Computed values

At the r2SCAN ΔSCF on r2SCAN+rVV10 geometries level, a surface Hf atom (bonded to 6 O, and to O of the adsorbate; 1.2 Å below the adsorbate-free surface's top heavy atom) beside intact adsorbed RuO4 on bare monoclinic HfO2(001) (coverage 0.95 per nm²) (remark: its lab check passed, but had no case like this; the surface is metastable, as it has a lower form; its calibration, in a metal, may not carry over; a bond of the surface opens; less sure for a transition metal in a compound) shows a Hf 4f7/2 core ionization energy (relative to the vacuum level of the surface with no adsorbate, calibrated using one experimental peak) of 21.98 eV.